K2HCl (space group P4/mbm) / HSE06@PBE / theoretical energy band gap: 4.37 eV
Hf3ZrTi2N6 (space group Pm) / PBE / theoretical energy band gap: 0.00 eV
CsSnI2Br perovskite (space group P4/mmm) / B3PW91 / theoretical energy band gap: 1.36 eV; vs measured: CsSnI2Br (phase not stated): optical gap 1.37 eV (Tauc plot)
InGa2P3 (space group Cm) / WC / theoretical energy band gap: 0.70 eV
h-BN (space group P63/mmc), -3% uniaxial strain along [1-100], other dimensions held / HSE06@PBE (remark: doubtful: the cell may not be fully relaxed) / theoretical energy band gap: 4.94 eV; vs measured: unstrained BN (hexagonal, P63/mmc): band gap 6.4 eV (approximate)
KFeF3 (space group I4/mcm) / PBEsol / theoretical energy band gap: 0.00 eV
CuPt-ordered GaAlAs2 / PBE / theoretical energy band gap: 0.67 eV
NbO2 (space group I4_1/amd) / PBE / theoretical energy band gap: 0.00 eV; vs measured: NbO2 (I41/a): band gap 0.88 eV